Computed values

Q: What does DFT (r2SCAN) give for a neutral Ag-on-Au antisite (next to 6 Ag and 7 Au) in PtAu8Ag6 (R-3) (30-atom cell)?
A: The mean outward NN displacement Δr around the defect is -0.006 angstrom and the largest atomic shift in the host crystal is 0.022 angstrom.

Task: estimate the HSEsol result for the (100) surface of MgCd2SSe2 (Immm) (7.8 Å film).
Answer: electron affinity χ 4.5 eV

Task: estimate the HSE12s result for the (11-20) facet of K4MgCdSn2 (P-6m2) (t_film = 5.2 Å).
Answer: electron affinity χ 2.1 eV

Q: What does HSEsol give for the (100) facet of AgCuHgSiS4 (I-4) (t_film = 5.5 Å)?
A: The VBM depth below vacuum is 6.6 eV.